First-principles data

In3GaSe2S2 in #160, +2% biaxial strain parallel to (0001) | rev-vdW-DF2 | E_strain 5.395 meV/atom | average in-plane stress (tensile positive) 1.592 GPa
Ga3B4P7 in I-4m2, -3% biaxial strain in the (100) plane, other dimensions held | r²SCAN | E_strain 29.52 meV/atom | average in-plane stress (tensile positive) -11.15 GPa
BaMgAl in #139, -1% uniaxial deformation along [110] | PET-OMAD-S (machine-learned potential) | E_strain 0.420 meV/atom | stress along the uniaxial loading direction (positive for tension) -0.438 GPa
Ba3Au2Zn2As4 in #164, +3% uniaxial deformation along [1-100] | HSE06 | E_strain 6.914 meV/atom | stress along the uniaxial loading direction (positive for tension) 2.631 GPa
InGaZnO4 in #160, uniaxially strained by -4.5% along [11-20], zero transverse strain | PBEsol | E_strain 19.93 meV/atom | stress along the uniaxial loading direction (positive for tension) -12.58 GPa
LaPtSbO6 in #149, +1.6% biaxial strain parallel to (0001) | LDA | E_strain 5.266 meV/atom | average in-plane stress (tensile positive) 4.017 GPa
HfSnPt2Se8 in P2/m, -1.2% uniaxial strain along [100] | MACE-MPA-0+D3(BJ) (machine-learned potential) | E_strain 0.722 meV/atom | stress along the uniaxial loading direction (positive for tension) -0.835 GPa
zinc blende ZnSe, -3% uniaxial deformation along [001] | LDA | E_strain 3.153 meV/atom | stress along the uniaxial loading direction (positive for tension) -1.473 GPa
Hg6ZnS2Se5 in #160, strained +1.12% in shear between [0001] and [1-100] | r2SCAN+rVV10 | E_strain 0.125 meV/atom | shear stress 0.133 GPa
Ga2Al3As5 in Cm, -2.4% uniaxial strain along [100] | r2SCAN+D4 | E_strain 5.673 meV/atom | stress along the uniaxial loading direction (positive for tension) -3.353 GPa
PdSe2 in Pbca, +2% uniaxial strain along [100] | optB86b-vdW | E_strain 0.895 meV/atom | stress along the uniaxial loading direction (positive for tension) 0.762 GPa
cubic CaSiO3 perovskite in Pm-3m, +1% uniaxial strain along [001] | rigid-ion Morse (force field) | E_strain 0.418 meV/atom | stress along the uniaxial loading direction (positive for tension) 1.379 GPa
LuCuO2 in #194, -1.5% biaxial strain parallel to (10-10) | r2SCAN+D3(BJ)-ATM | E_strain 6.162 meV/atom | average in-plane stress (tensile positive) -4.651 GPa
Ga3AlN3Sb in #8, -1.2% biaxial strain parallel to (001) | HSE06 | E_strain 2.385 meV/atom | average in-plane stress (tensile positive) -2.217 GPa
La3CuSnSe7 in #173, -3% uniaxial deformation along [11-20] | r2SCAN+rVV10 | E_strain 5.008 meV/atom | stress along the uniaxial loading direction (positive for tension) -1.868 GPa
Mg2H2O3 in P-3m1, -1% uniaxial strain along [11-20] | PET-OMAD-S+D3(BJ) (machine-learned potential) | E_strain 0.525 meV/atom | stress along the uniaxial loading direction (positive for tension) -2.049 GPa